Computed values

When MgCdCr4Se8 (space group F-43m) (spins alternating (001) planes) is calculated with DFT-PBE, the maximum local spin moment is 3.062 μB.
When Ag2HfMoO6 (space group R-3) is calculated with DFT-PBE, the electron effective mass is 0.48 mₑ.